## alpha-CaB2H8 (Fddd, No. 70)
HSE06 results
computed largest gap near EF: 6.276 eV
computed E_LUMO − E_HOMO: 6.276 eV

## Ta8Pt (Fmmm), (001) surface, 20.5 Å film
HSE03 results
work function φ: 4.8 eV

## Hg2ZnCd7S4Se6 (Cm)
PBEsol results
average volume per atom: 26 Å³/atom

## tetragonal Ca2Ir4ZnGe3 (P-4m2, No. 115), point defect Ge_Ir^{×} (site 2 of 3), simulation box of 30 atoms
HSE06 results
DOS within ~0.4 eV of EF: 0.326 states/eV per atom

## tetragonal Hf2CrSi2 (P4/mbm, No. 127), point defect O_i^{×}, simulation box of 30 atoms
PBEsol+DMFT results
largest persistent d-electron local moment in the paramagnet: 1.479 Bohr magnetons
largest instantaneous d-shell moment m_inst: 2.385 Bohr magnetons

## triclinic RbK3Sn2I12 (P1, No. 1)
rSCAN results
remark: doubtful: it includes the strain energy of another functional's geometry
E_f: -1.1 eV per atom

## tetragonal Sc4Bi4Te3Se (I4mm, No. 107)
HSE06 results
remark: doubtful: it includes the strain energy of another functional's geometry
energy of mixing ΔE_mix (reference states: ScBiTe and ScBiSe, both in space group P4/nmm): 13.53 meV atom⁻¹

## orthorhombic Sr2MgRh4As3 (C222, No. 21), point defect Al_As (4-fold site), substituted fraction x = 1/9
r²SCAN results
substitution energy E_sub: 0.4 eV

## trigonal CrAlF6 (P-31c, No. 163), point defect Hg_Al, substituted fraction x = 1/6
r²SCAN results
a-axis lattice constant: 4.783 Å
lattice parameter c: 8.867 Å
average of the 6 shortest interatomic distances from the doping site: 2.188 Å
ΔV/V (per-atom volumes): 4.096 %

## rhombohedral LaIrNi2 (11-20) surface (R3m, No. 160), 6.3 Å thick film
r²SCAN results
DOS within ~0.2 eV of EF: 0.901 states/eV per atom

## WSi (P4/nmm), (001) surface, 11.2 Å film
r²SCAN results
DOS within ~0.2 eV of EF: 0.801 states/eV per atom

## rhombohedral Hg2Zn3SeTe4 (11-20) surface (R3m, No. 160), 6.5 Å thick film
HISS results
computed direct gap Eg,dir: 2.188 eV

## tetragonal Ru2PO5 (I4_1/amd, No. 141)
N12 results
DOS within ~0.4 eV of EF: 0.215 states/eV per atom

## triclinic Sb3AsN4O4 (P1, No. 1)
HSE06 results
remark: doubtful: it includes the strain energy of another functional's geometry
energy of mixing ΔE_mix (reference states: SbNO and AsNO, both in space group Cc): -0.069 meV atom⁻¹

## NbV6Mo2 (C2/m), (001) surface, 8.7 Å film
HSE06 results
remark: doubtful: it includes the strain energy of another functional's geometry
E_surf: 2.9 J/m²

## trigonal Nb2WSe2Te4 (P3m1, No. 156)
HSE06 results
DOS within ~0.4 eV of EF: 0.480 states/eV per atom

## tetragonal NiTa2O6 (001) surface (P4_2/mnm, No. 136), 9.0 Å thick film
HSEsol results
magnetic moment per atom: 0.2 Bohr magnetons per atom

## Y2PtIn (P4/mmm), (110) surface, 7.5 Å film
r²SCAN results
average distance from each atom to its closest neighbor: 3.017 Å
film thickness t from the outermost nuclear positions: 5.040 Å
shortest interatomic distance d_min: 2.791 Å

## tetragonal Y3Pd2 (100) surface (P4/mbm, No. 127), 11.5 Å thick film
r2SCAN+D3(BJ) results
DOS within ~0.2 eV of EF: 0.932 states/eV per atom

## tetragonal MoOCl4 (I4, No. 79), point defect F_O, substituted fraction x = 1/4
r2SCAN+D3(BJ) results
substitution energy E_sub: -0.4 eV

## ScTiN (Pnma), neutral Sc-on-Ti antisite, 24-atom cell
r2SCAN+rVV10 results
DOS within ~0.4 eV of EF: 0.718 states/eV per atom

## triclinic ScSe2 (P-1, No. 2), 2D sheet, 1 layer thick
HSE06+D3 results
average distance from each atom to its closest neighbor: 2.530 Å
thickness excluding van der Waals radii: 3.267 Å
a-axis lattice constant: 3.863 Å
lattice parameter b: 7.083 Å

## YPd4Sb2 (P42/mnm)
PBEsol results
bulk modulus K: 137 GPa

## tetragonal Nb5In (P4/mmm, No. 123)
r2SCAN+rVV10 results
computed band gap: 0.0 eV

## Heusler UNi2Sn, point defect V_Sn^{×}, simulation box of 32 atoms
r²SCAN results
DOS within ~0.4 eV of EF: 1.078 states/eV per atom
electron spin polarization in an energy window around EF: 50.16 %
total spin magnetic moment of the cell: 15.71 Bohr magnetons
maximum site-projected spin moment: 1.977 Bohr magnetons

## La2Pt3InGe4 (P-4m2), neutral Ge vacancy (site 1 of 3), 30-atom cell
r²SCAN results
mean radial displacement of the defect's first coordination shell (positive outward): 0.013 Å
displacement d_max of the most displaced host atom: 0.093 Å

## HfBi3 (Cmcm)
HSE06 results
Debye temperature ΘD from the average sound velocity: 169.2 K

## D019 Ni3Al
HSE06 results
remark: doubtful: it includes the strain energy of another functional's geometry
E_f: -0.4 eV per atom
expt.: Ni3Al (cubic, Pm-3m): formation enthalpy -153.1 kJ/mol (298 K)

## trigonal PbCdSnS3 (P3m1, No. 156), point defect Cd_Pb^{×}, pure-element reservoirs, 24-atom supercell
PET-OMat-S (machine-learned potential) results
energy of formation: 0.2 eV

## monoclinic HfTe5 (Cm, No. 8), 2D sheet, N = 2 layers
LDA results
remark: doubtful
electron affinity: 4.6 eV

## rhombohedral BaPbF6 (R-3m, No. 166), point defect V_F^{×}, simulation box of 24 atoms
HSE06 results
mean radial displacement of the defect's first coordination shell (positive outward): 0.062 Å
displacement d_max of the most displaced host atom: 0.519 Å

## monoclinic Hf2ZrV2Se10 (C2/m, No. 12), point defect P_Se (next to 2 Hf and 1 V), with 5% phosphorus
rVV10 results
remark: doubtful: the cells may differ in a second way, such as a distortion that only some of them made, so their differences needn't come from the stated change
DOS within ~0.4 eV of EF: 0.401 states/eV per atom
electron spin polarization in an energy window around EF: 55.08 %
total spin magnetic moment of the cell: 3.28 Bohr magnetons